Pb2CdSnTe4 in R-3m by LDA (remark: without LO-TO splitting) => highest zone-center phonon 132 cm⁻¹
Al$_4$In$_2$AsPSb$_4$ in Cm, no. 8 by HISS+SOC => electron effective mass 0.16 electron masses